DFT results

compound; symmetry; system; method; result
LaH2I; P-3m1; substitutional Y impurity at the La site, with 25% yttrium; r2SCAN+D3(BJ); "calculated widest gap near the Fermi level 1.959 eV; calculated gap between filled and empty levels 1.959 eV"
MgHg3SeTe3(11-20) surface; R3m; d_slab = 11.3 Å; MS-PBEl; ionization energy 5.12 eV
TaNb2VN4; Pmm2; substitutional Ti impurity at the Ta site, 1 in every 4 substituted; PET-MAD-S 1.6 (machine-learned potential); substitution energy -1.04 eV
AlAsO4; Cmmm; substitutional Cl impurity at the O site (next to 2 Al and 1 As), 1 in every 32 substituted; HSE06 hybrid DFT; "calculated widest gap near the Fermi level 2.538 eV; calculated gap between filled and empty levels 0.000 eV"
Cs2Te3(110) surface; Cmc21; d_slab = 13.7 Å; DFT (PBEsol); calculated smallest direct gap 0.716 eV
Li2TlBiCl6; R-3; substitutional Zn impurity at the Li site, 1 in every 6 substituted; DFT (PBEsol); substitution energy 3.17 eV
NdNi2Ge2; I4/mmm; -; HSE06 hybrid DFT; net magnetic moment 1.01 μB/atom
NaAl11N12; P1; intermediate defect pair; r2SCAN meta-GGA; largest spin moment on one atom 0.566 μB
TaNbNi2Pt2; Pmm2; -; r2SCAN meta-GGA; density of states within about 0.4 eV of the Fermi level 0.629 states/eV per atom
In2GaP2Sb(010) surface; Cm; d_slab = 8.4 Å; r2SCAN meta-GGA; electron affinity 3.79 eV
SrTeO4(010) surface; P2/c; d_slab = 18.1 Å; HSE06 hybrid DFT; calculated smallest direct gap 3.853 eV
BaOsF6(11-20) surface; R-3; d_slab = 7.5 Å; DFT (PBEsol); net magnetic moment 0.25 μB/atom